Computed values

Ba3 Eu2 N6 Si2 (space group C2/c) / r2SCAN shifted to the HSE06 gap / long-wavelength refractive index: 2.69 / high-frequency relative permittivity: 7.23 / 589 nm refractive index: 1.87 / optical anisotropy Δn in the long-wavelength limit: 0.172 / birefringence Δn at 589 nm: 0.299 / direct absorption edge (α = 1 μm⁻¹): 1.18 eV
Ba1 K1 Np1 S4 (space group I4mm) / r2SCAN+rVV10 shifted to the HSE06 gap / long-wavelength refractive index: 2.51 / high-frequency relative permittivity: 6.30 / 589 nm refractive index: 2.81 / optical anisotropy Δn in the long-wavelength limit: 0.118 / birefringence Δn at 589 nm: 0.391 / direct absorption edge (α = 1 μm⁻¹): 1.56 eV